DFT results

formula; case; functional; R_Cd–O [Å]
gaseous Cd(OH)⁺; singlet, cation of: hydroxocadmium; ωB97X-D3(BJ); 1.949